Simulation summary

1. Ge3≡Ge• dangling bond near the GeO2/Ge(001) interface, 1.5 Å into the Ge from interface 2, total charge 0, reaction: Ge-H + H2O → Ge-OH + H2: r2SCAN + harmonic transition-state theory (remark: one path at one site in one model; the products have a lower arrangement; only H's modes are counted; no tunnelling; not checked against measurements) kinetic isotope effect on the reverse rate, hydrogen over deuterium (at 125 °C) 2.5, kinetic isotope effect on the reverse rate, hydrogen over deuterium (at 400 °C) 2.3